Calculated properties

formula  system  functional  remark  summed infrared intensity of their stretches (before the step, field normal to the surface) [km/mol]
Si(100)-(2×1)-H phase with all dimers doubly occupied as H–Si–Si–H  cell's unreacted Si-H bonds (6, held in place) around the step Si-H* + HfCp(NMe2)3 → Si-Hf(C5H5)(NMe2)2* + HNMe2, A_cell = 1.2 nm²  PBEsol Born charges  not checked against measurements; rough, from few k-points  81